Simulation summary

[PBEsol+D3(BJ)] Cd₂I₃Cl in R-3m, #166: electron band mass = 0.44 m_0
[PBEsol] TiSiO₄ in Cmmm, #65: electron band mass = 0.82 m_0